CuAl2 (I4/mcm), Na on Al's site
functional: optB86b-vdW on r2SCAN geometries
remark: not checked against measurements
E_sol(Na), μ_Na = E_bulk(Na), μ_Al = E_bulk(Al): 1.02 eV

NH2/NH-terminated β-Si3N4(0001) (6.0 NH2/nm², 6.0 NH/nm²), etch step (*N)2(*NH)Si(SH) + HF(g) → (*N)2SiF(SH) + *NH2 (HF breaking the Si-N back bond (to *NH)), computational cell spanning 1.50 nm² in the surface plane
functional: RPBE//r2SCAN+rVV10
remark: not checked against measurements
pre-reaction adsorption energy (negative = favorable): -0.40 eV
product energy relative to the separated reactants: 1.80 eV

clean ruthenium (0001) surface, reaction C6H13S* → C6H12 + SH* at a full inhibitor layer of hexanethiol (bound by HexSH → C6H13S* + ½ H2; 5.7 per nm²), cell footprint 1.57 nm²
functional: optB88-vdW//r2SCAN+rVV10
remark: r2SCAN+rVV10 missed its lab check on layers' densities and losses; other bonds change too
reaction energy including product desorption: 2.08 eV
gaseous product desorption energy: 0.78 eV

Cu (Fm-3m, No. 225), under [100] uniaxial compressive stress
functional: DFT-PBEsol
remark: not checked against measurements
ideal strength in compression (first peak of true stress vs. strain): 3.93 GPa
compressive engineering strain at peak stress: 8.6 %

(101) surface of α-cristobalite SiO2 with a single-silanol density of 4.9 nm⁻², N atom (in C6H19AlN3; bonded to 2 C and Al) of reacted Al(NMe2)3 (turned into C6H19AlN3 (with H from the slab, on O)), coverage = 0.61/nm2
functional: PBEsol ΔSCF on r2SCAN+rVV10 geometries
remark: its lab check passed, but had no case like this; other products may be lower
N 1s binding energy (referenced to the vacuum level of the adsorbate-free surface, calibrated to one measured line): 403.40 eV

Si(111), with one OH on each top Si atom, reaction O-H* + MoO2Cl2 → O-MoO2Cl* + HCl (first ligand exchange), cell cross-section 1.15 nm² parallel to the surface
functional: transition-state theory on r2SCAN+rVV10
remark: this method missed its lab check on barriers
log₁₀ of the first-order rate constant for reaction from the adsorbed state, in s⁻¹, at 300 °C: 6.6
log₁₀ of the first-order rate constant for reaction from the adsorbed state, in s⁻¹, at 400 °C: 7.6

clean tungsten (110) surface, reaction Zr(NMe2)4 → C8H23N4Zr* + H* (by C-H scission; Zr(NMe2)4 = tetrakis(dimethylamido)zirconium) at a full inhibitor layer of butanethiol (bound by BuSH → C4H9* + S* + ½ H2; 2.7 per nm²), 10 Pa gas pressure, 1.48 nm² cell
functional: transition-state theory on optB88-vdW//r2SCAN+rVV10
remark: not checked against measurements; assumes that the H is carried off; with estimated vibrations
log10 of the net turnover frequency in s⁻¹ at 150 °C, neglecting competing reactions: -0.6
log10 of the net turnover frequency in s⁻¹ at 250 °C, neglecting competing reactions: -1.9
log10 of the net turnover frequency in s⁻¹ at 350 °C, neglecting competing reactions: -2.7

amorphous In-Ga-Zn oxide (In:Ga:Zn = 1:1:4), In atom (neighbours O at 2.04, 2.08, 2.09, 2.21 and 2.35 Å; nearest metal In at 3.12 Å; 2.43 Å from the defect) at an O vacancy (charge +2; the missing O was bonded to 2 In and 2 Zn; nearest metals Zn at 2.4 Å, In at 2.4 Å, In at 2.4 Å, Zn at 2.9 Å and Zn at 3.4 Å)
functional: LAK on r2SCAN geometries
remark: such values missed their lab check, which had only other elements; a learned potential made the glass
C_Q(¹¹⁵In): -206 MHz
asymmetry parameter of the nuclear quadrupole interaction: 0.75

ZrO2 (Pca21), Ir on Zr's site, with the pure elements as reservoirs
functional: r2SCAN with HSE06 band edges
remark: not checked against measurements
formation energy with the Fermi level at midgap: 10.11 eV
most stable charge state with the Fermi level at midgap: -1 e

SiF2I2(a) → SiF2I(a) + I(a) on the Si-terminated (111) face of TiSi2, Strukturbericht C54
functional: rev-vdW-DF2
remark: not checked against measurements
reaction energy for separately adsorbed reactants and products: -1.11 eV

gaseous NHBr2, name: dibromoamine
functional: ωB97M-V//ωB97X-D3(BJ)
Br 4p contribution to the orbital occupied by the extra electron in the fragmented anion: 94 %
N 2p contribution to the orbital occupied by the extra electron in the fragmented anion: 5 %
excess-electron orbital RMS radius, dissociated anion: 1.6 Å

a-InGaZnO4 (low density, 5.53 g/cc), Zn atom (bonded to 4 O; 3.06 Å from the defect) at an O vacancy holding one H (charge +1; as H on metal; the missing O was bonded to 1 Ga and 2 Zn; nearest metals Ga at 1.7 Å, Zn at 1.8 Å, Zn at 2.4 Å, Zn at 3.3 Å and Zn at 3.4 Å)
functional: DFT-r2SCAN
remark: not checked against measurements; a learned potential made the glass; without the cell's charged background, about 0.2 eV higher per unit of positive charge; with the core hole its sign may differ
initial-state Zn 1s core-level binding energy shift relative to the Zn average in the defect-free film: 0.44 eV
initial-state chemical shift of the Zn 1s XPS binding energy from the same atom's defect-free value: 0.04 eV

aqueous [MnF2(H2O)4], octahedral, sextet
functional: ωB97M-V/SMD//B3LYP-D4 with no outer waters
E(HOMO): -8.405 eV
E_LUMO (possibly a diffuse state): 0.590 eV
implicit solvation energy: -169.9 kJ mol⁻¹
molecular dipole moment: 5.13 D

Si dangling-bond defect of the N_2O≡Si type near the interface of Si2N2O on Si(001), 3.4 Å deep in a-Si2N2O, measured from interface 2
functional: DFT-HSE06
remark: one site in one model; this method missed its lab check
isotropic Si-29 hyperfine coupling constant of the atom with the largest spin density, charge state 0: -1077.4 MHz

Ga2S3 analogue of monolayer α-In2Se3, biaxial strain ε = +4%, relaxation started from a polar configuration, tetrahedrally coordinated metal below and octahedrally coordinated metal above
functional: DFT-r2SCAN
remark: not checked against measurements; another form is lower than the polar one
a: 3.752 Å
thickness from atomic positions (z_max − z_min): 5.76 Å
height of the middle anion above the metals' mean: 0.339 Å
vertical 2D polarization (up is positive): -12.70 pC/m
step in the planar-averaged electrostatic potential, upper vacuum minus lower: -1.434 V
mean in-plane 2D stress (positive if tensile): 5.33 N/m

porous organosilicate glass (SiCOH) with a CH3:Si ratio of 2:3 (Si27C18O45H54 model), one N2 molecule, deepest energy well in a single cell, centered 2.7 Å from the closest atom of the undisturbed matrix, with a closest contact of 2.78 Å between N and H
functional: r2SCAN on r2SCAN+rVV10 geometries
remark: not checked against measurements; the glass is a bond-switching model
energy of solution from the gas phase (negative if energetically favourable): -0.04 eV

amorphous mixed oxide of indium, gallium and zinc in the atomic proportions 1:1:2, Ga atom (neighbours O at 1.80, 1.81, 1.86 and 1.94 Å; nearest metal Zn at 3.16 Å; 2.41 Å from the defect) at interstitial H (charge +1; as a hydroxyl; nearest metals Ga at 2.4 Å, Zn at 2.5 Å, Zn at 2.6 Å, Zn at 2.8 Å and Ga at 2.9 Å)
functional: LAK on r2SCAN geometries
remark: such values missed their lab check; a learned potential made the glass
C_Q (e²qQ/h) of ⁷¹Ga: -22.4 MHz
asymmetry parameter of the nuclear quadrupole interaction: 0.72

gas-phase silylation TiCpCl3 + SiH4 → Ti(SiH3)Cl3 + CpH
functional: ωB97M-V//ωB97X-D3(BJ)
remark: not checked against measurements
ΔH‡ (298 K, singlet path, vs. separated reactants): 272.8 kJ mol⁻¹

gas-phase dissociative ionization e⁻ + HfCp2Br2 → HfCpBr2⁺ + Cp + 2 e⁻
functional: PBE0-D3(BJ)//ωB97X-D3(BJ)
remark: not checked against measurements
0 K thermochemical limit for the reaction: 10.57 eV

solid Mo(C12H21N2)2(NtBu)O (C12H21N2 has SMILES Cc1c(C(C)(C)C)n[n-]c1C(C)(C)C), crystalline molecular solid, P-1 symmetry, primitive-cell Z = 4
functional: r2SCAN+rVV10//rev-vdW-DF2
remark: the same calculation in rev-vdW-DF2 missed its lab check on differences between like compounds
static energy of sublimation ΔE_sub, phonons and molecular vibrations excluded: 170.8 kJ mol⁻¹
sublimation enthalpy at 298 K, estimated as the static lattice energy magnitude minus 2RT: 165.9 kJ mol⁻¹

single Sr atom on free-standing ML 1H-MoS2 with an in-plane S divacancy, both vacancies in the top face at adjacent sites, adsorbed state reached from the upper face, periodic substrate layer of 79 atoms
functional: r2SCAN+rVV10
HOMO level, with the atom-side vacuum level as zero: -4.62 eV
ε_LUMO relative to E_vac on the atom's side: -4.09 eV

alpha-Ti (P6_3/mmc, No. 194), substitutional Mn impurity (Mn_Ti)
functional: RPBE
remark: the same calculation in PBEsol missed its lab check
relaxation volume ΔV_rel: -4.0 Å^3
strain derivative of the formation energy under tensile biaxial strain in the (001) plane: 33 meV/%
∂E_form/∂ε for [100] uniaxial loading with free lateral relaxation, tensile strain positive: 10 meV/%

elementary step SiClI2* → SiI2* + Cl* on the Ru/Si-terminated (110) surface of RuSi in the CsCl structure type
functional: r2SCAN+rVV10//rev-vdW-DF2
remark: the same calculation in rev-vdW-DF2 missed its lab check; the saddle is mainly another motion than the bond's breaking
ETS − EIS, with the adsorbed reactant as initial state: 1.13 eV

aqueous cleavage of the B-O bond of [B(OH)F2-OSiH3]⁻ (a cluster model of borosilicate glass) by water (helped by H3PO4), 3 extra explicit H2O, [etchant] = 1 M, dissociative mechanism
functional: LC-ωPBE-D3(BJ)/SMD//B3LYP-D4
remark: this method missed its lab check; the change with temperature is unreliable
log10(k_Eyring/s⁻¹) per bond at 80 °C with 1 mol/L etchant: -0.2
log10(k_Eyring/s⁻¹) per bond at 160 °C with 1 mol/L etchant: 0.4

amorphous Al2O3 with 7.2 OH per nm², reaction O-H* + Ru(EtCp)(dmpd) → O-Ru(dmpd)* + EtCpH (Ru(EtCp)(dmpd) = (2,4-dimethylpentadienyl)(ethylcyclopentadienyl)ruthenium), 1.11 nm² cell
functional: optB88-vdW//r2SCAN+rVV10
remark: r2SCAN+rVV10 missed its lab check on barriers; crowded by its periodic images; one patch of a glass that a learned potential made; the slab has a lower form
activation energy from the adsorbed state: 1.62 eV
transition-state energy relative to the separated reactants: 0.19 eV

wurtzite GaN (P6_3mc, No. 186), vacancy–Sn complex (Vac_Ga–Sn_Ga), charge -1, spin 1/2, about C1 symmetry, nucleus: Ga with 4 N at 1.92 to 1.96 Å, 1.92 Å from the atom with the most spin, the higher in isotropic coupling's size of 2 such
functional: DFT-HSE06
remark: the isotropic part lacks core polarization
A_iso(⁶⁹Ga): -105 MHz
⁶⁹Ga anisotropic hyperfine parameter b (A∥ = a + 2b): 1.22 MHz

second intermediate in the aqueous oxidation of the Ge-H bond of GeF3-H by HO2⁻, 3 further explicit waters, etchant at 1 mol/L, multistep oxidation; at this point: adduct
functional: B3LYP-D4/C-PCM
length of the Ge–H bond to the leaving group: 1.524 Å
length of the new Ge-O bond: 1.837 Å
angle between the newly bound group and the leaving group at the reaction center: 127 °

gaseous Sb(SH)2⁻, singlet, anion of: bis(sulfanyl)antimony
functional: ωB97X-D3(BJ)
Hirshfeld atomic charge of Sb: -0.34 e
Hirshfeld fragment charge per hydrosulfido ligand: -0.33 e

gaseous tetrakis(tert-butoxo)titanium (Ti(OtBu)4), C atom (bonded to O and 3 C; one of 4 alike), gas phase, single molecule
functional: PBEsol ΔSCF on r2SCAN+rVV10 geometries
C 1s photoelectron peak position on a vacuum-referenced binding-energy scale calibrated with one experimental line: 291.82 eV
C 1s CLS relative to C coordinated to 4 H in an isolated CH4 molecule: 0.98 eV

reaction Zn(hfac)* → Zn* + hfac* on Ir(111), hfac: hexafluoroacetylacetonate
functional: rev-vdW-DF2
remark: this method puts whole depositions too far uphill
reaction energy for separately adsorbed reactants and products: 0.32 eV

Pca2₁ Hf0.5Zr0.5O2 with In on 3.12% and Ta on 3.12% of the cation sites, cell and ions relaxed to zero stress, single Hf15Zr15InTaO64 SQS cell
functional: r2SCAN+rVV10
effective coordination number (ECN) of Ta: 6.6
mean Ta bond length: 2.046 Å
effective coordination number (ECN) of O: 3.4
mean O bond length: 2.135 Å

Si-terminated bare CoSi2(111) surface (outermost trilayer Si-Co-Si), surface Si atom (bonded to 3 Co and 3 Si, and to Br of the adsorbate; level with the adsorbate-free surface's top heavy atom) beside reacted HBr (split into Br (on Co and Si) and H (on Co)), coverage = 0.91/nm2
functional: r2SCAN on r2SCAN+rVV10 geometries
remark: other products may be lower
atoms-in-molecules (AIM) charge on Si in the ground state: 0.85 e
Bader charge of Si with the core hole (hole charge included): -0.13 e